CH3CHOH adsorbed on Mo(110) precovered with 2.3 acac per nm², 1.75 nm² cell, acac: acetylacetonate by rev-vdW-DF2 (remark: the layer has a lower arrangement that the search missed) -> shortest bond from adsorbate C to surface Mo 2.27 Å, shortest bond from adsorbate H to surface Mo 2.07 Å, shortest bond from adsorbate O to surface Mo 2.27 Å, longest C-H bond length within the adsorbate 1.15 Å, C-C bond length within the adsorbate 1.53 Å, C-O bond length within the adsorbate 1.52 Å